DFT results

Compound, Space group, Functional, Tc (aniso. Eliashberg) [K]
yttrium aluminum carbide (YAlC), "Cmcm, orthorhombic", anisotropic Eliashberg theory in PBEsol, 0.0